First-principles data

## GeSn4SiN8 (Pm)
DFT (PBEsol) results
speed of sound (shear waves, polycrystal): 2.762 km s⁻¹
Debye temperature from elastic constants: 377.0 K

## ordered Al0.5In0.5I3O9 (P3)
SevenNet-0+D3(BJ) (machine-learned potential) results
speed of sound (shear waves, polycrystal): 1.750 km s⁻¹
Debye temperature from elastic constants: 235.4 K

## Fe4Co2NiPd (Pmma)
PET-OMat-S (machine-learned potential) results
remark: doubtful: it relaxed to a cell whose proportions differ from the given one's by over 8%
speed of sound (shear waves, polycrystal): 2.432 km s⁻¹
Debye temperature from elastic constants: 355.5 K

## ordered Sr0.5Ca0.5Mg2 (P63mc)
PET-MAD-S 1.6 (machine-learned potential) results
speed of sound (shear waves, polycrystal): 2.944 km s⁻¹
Debye temperature from elastic constants: 310.9 K

## AlIn5N6 (P31m)
MACE-MPA-0 (machine-learned potential) results
speed of sound (shear waves, polycrystal): 3.052 km s⁻¹
Debye temperature from elastic constants: 410.8 K

## CdMg3SeTeS2 (Pmm2)
DFT (PBEsol) results
speed of sound (shear waves, polycrystal): 2.054 km s⁻¹
Debye temperature from elastic constants: 231.4 K

## ordered Si1.5Sn0.5C (P321)
SevenNet-l3i5 (machine-learned potential) results
speed of sound (shear waves, polycrystal): 3.504 km s⁻¹
Debye temperature from elastic constants: 473.6 K

## ordered AlP0.125As0.875 (Cm)
GFN1-xTB (tight binding) results
speed of sound (shear waves, polycrystal): 2.786 km s⁻¹
Debye temperature from elastic constants: 333.2 K

## ZnCd3Te2Se2 (Fmm2)
Stillinger-Weber (force field) results
speed of sound (shear waves, polycrystal): 2.094 km s⁻¹
Debye temperature from elastic constants: 225.5 K

## SnGe7 (P-43m)
CHGNet 0.3.0 (machine-learned potential) results
speed of sound (shear waves, polycrystal): 0.877 km s⁻¹
Debye temperature from elastic constants: 101.4 K

## ordered Li2Hf0.5Zr0.5O3 (C2)
MACE-MPA-0 (machine-learned potential) results
speed of sound (shear waves, polycrystal): 3.515 km s⁻¹
Debye temperature from elastic constants: 533.3 K

## ordered Hf0.5Zr0.5SiSe0.5S0.5 (Imm2)
PET-OMAD-S (machine-learned potential) results
speed of sound (shear waves, polycrystal): 3.320 km s⁻¹
Debye temperature from elastic constants: 425.4 K

## FeRu (C2/m)
SevenNet-l3i5 (machine-learned potential) results
speed of sound (shear waves, polycrystal): 3.052 km s⁻¹
Debye temperature from elastic constants: 442.5 K

## In3AsP2 (Cc)
GFN1-xTB (tight binding) results
speed of sound (shear waves, polycrystal): 2.081 km s⁻¹
Debye temperature from elastic constants: 232.1 K

## Pd4Sb4Te3Se (R3)
PET-MAD-S 1.6 (machine-learned potential) results
speed of sound (shear waves, polycrystal): 1.906 km s⁻¹
Debye temperature from elastic constants: 221.8 K

## ordered TiSn0.5Ge0.5O4 (Immm)
DFT (PBEsol) results
speed of sound (shear waves, polycrystal): 4.391 km s⁻¹
Debye temperature from elastic constants: 663.9 K

## SnPbSi2Ge4 (Pm)
PET-MAD-S 1.6 (machine-learned potential) results
speed of sound (shear waves, polycrystal): 2.368 km s⁻¹
Debye temperature from elastic constants: 265.9 K

## SnSiGeO6 (P1)
DFT (PBE) results
speed of sound (shear waves, polycrystal): 2.295 km s⁻¹
Debye temperature from elastic constants: 305.2 K

## ordered ZnSe0.375S0.125Te0.5 (I-4m2)
PET-OMAD-S (machine-learned potential) results
speed of sound (shear waves, polycrystal): 2.172 km s⁻¹
Debye temperature from elastic constants: 248.1 K

## ordered GaSb0.25As0.75 (P-43m)
DFT (PBEsol) results
speed of sound (shear waves, polycrystal): 2.670 km s⁻¹
Debye temperature from elastic constants: 305.5 K

## ordered Mg0.75Zn0.25F2 (Immm)
DFT (PBEsol) results
speed of sound (shear waves, polycrystal): 3.579 km s⁻¹
Debye temperature from elastic constants: 533.0 K

## Ti2CuAl (Pmmm)
DFT (PBEsol) results
speed of sound (shear waves, polycrystal): 3.277 km s⁻¹
Debye temperature from elastic constants: 445.2 K

## ordered NaMgSb0.25P0.75 (Cm)
MACE-MPA-0 (machine-learned potential) results
speed of sound (shear waves, polycrystal): 2.583 km s⁻¹
Debye temperature from elastic constants: 285.6 K

## ordered Si0.25Ge0.75SSe (P1)
PET-OMAD-S+D3(BJ) (machine-learned potential) results
speed of sound (shear waves, polycrystal): 2.052 km s⁻¹
Debye temperature from elastic constants: 239.2 K